Computed values

When monoclinic Sr5Zr3Si8 (strontium zirconium silicide) [C2, monoclinic] is calculated with SCAN, the density of states within about 0.4 eV of the Fermi level is 0.612 states/eV per atom. We ran vdW-DF-cx on trigonal In3Al3N4P2 [P3m1, trigonal] (at 3 GPa) and found that its density of states within about 0.4 eV of the Fermi level is 0.086 states/eV per atom. When orthorhombic CaAgO2 (calcium silver oxide) [Cmme, orthorhombic] is calculated with revPBE, the density of states within about 0.4 eV of the Fermi level is 0.214 states/eV per atom. We ran LDA on monoclinic Hf4Zr2NbN7 (hafnium zirconium niobium nitride) [C2/m, monoclinic] and found that its density of states within about 0.4 eV of the Fermi level is 0.331 states/eV per atom.